Simulation summary

hybrid DFT (HSE06) predicts that the (100) surface plane of tetragonal TaNa2RbSe4 (I-42m) (11.3 Å slab) has an E_vac − E_VBM of 6.32 eV.
HISS+SOC gives the (110) surface of CuBiSF2 (Cmcm) (7.3 Å film) an E_vac − E_VBM of 7.01 eV.
DFT (r2SCAN) predicts that the (10-10) surface plane of 4H-SiC (H-terminated 5.3 Å slab) has an E_vac − E_VBM of 5.29 eV.
HISS gives the (10-11) surface of YAgSSe (R-3m) (11.2 Å film) an E_vac − E_VBM of 6.09 eV.
DFT (LDA) predicts that the (100) surface plane of tetragonal ordered In0.4Al0.6Sb (I-4m2) (8.9 Å slab) has an E_vac − E_VBM of 4.91 eV.
hybrid DFT (HSE06) gives the (110) surface of BaRu2O8 (C2/m) (4.7 Å film) an E_vac − E_VBM of 7.04 eV.
DFT (PBEsol) predicts that the (100) surface of Na3AuO2 (P42/mnm) (4.8 Å film) has an E_vac − E_VBM of 3.21 eV.
DFT (r2SCAN) predicts that the (010) surface of Li2CaBr4 (C2/m) (8.5 Å film) has an E_vac − E_VBM of 6.94 eV.
hybrid DFT (HSE06) predicts that the (10-11) surface plane of trigonal Be2MgP2 (P-3m1) (14.0 Å slab) has an E_vac − E_VBM of 4.52 eV.
hybrid DFT (HSE06) gives the (001) surface plane of SrSi2-type BaSi2 (15.0 Å slab) an E_vac − E_VBM of 3.02 eV.
DFT (r2SCAN) predicts that the (100) surface plane of orthorhombic La2OSe2 (Cmc2_1) (4.2 Å slab) has an E_vac − E_VBM of 6.01 eV.
DFT (r2SCAN) predicts that the (110) surface of K2LiInAs2 (Cmce) (14.8 Å film) has an E_vac − E_VBM of 3.71 eV.
MS1 gives the (110) surface plane of orthorhombic CsO (Cmce) (10.6 Å slab) an E_vac − E_VBM of 1.85 eV.
HSEsol predicts that the (11-20) surface plane of trigonal ordered K1.5Na1.5Bi (P3m1) (5.6 Å slab) has an E_vac − E_VBM of 2.80 eV.
HISS predicts that the (100) surface plane of orthorhombic VRb2Cl3F (Immm) (10.5 Å slab) (remark: not the ground state) has an E_vac − E_VBM of 4.84 eV.
SOGGA gives the (10-11) surface plane of rhombohedral HfPbO3 (R-3) (13.9 Å slab) an E_vac − E_VBM of 5.22 eV.
hybrid DFT (HSE06) predicts that the (010) surface plane of monoclinic PtBa6S5 (C2/m) (20.1 Å slab) has an E_vac − E_VBM of 4.49 eV.
WC gives the (11-20) surface of Mg2PbS3 (P-3m1) (9.5 Å film) an E_vac − E_VBM of 4.59 eV.
DFT (r2SCAN) gives the (010) surface of Na5InO4 (Pmmn) (11.4 Å film) an E_vac − E_VBM of 3.75 eV.
rMS-RPBEl gives the (100) surface plane of tetragonal MgLiBN2 (I-4m2) (11.3 Å slab) an E_vac − E_VBM of 4.62 eV.
DFT (PBEsol) predicts that the (010) surface plane of monoclinic SnAg2Sc2S6 (C2/m) (11.2 Å slab) has an E_vac − E_VBM of 5.37 eV.
DFT (r2SCAN) gives the (110) surface plane of tetragonal CaSr2BN3 (P4/mmm) (5.2 Å slab) an E_vac − E_VBM of 2.82 eV.
DFT (r2SCAN) predicts that the (110) surface plane of cubic AgScFr2Cl6 (Fm-3m) (14.7 Å slab) has an E_vac − E_VBM of 6.95 eV.
DFT (LDA) predicts that the (11-20) surface of Cs2Rb2HgBi2 (R-3m) (9.5 Å film) has an E_vac − E_VBM of 2.91 eV.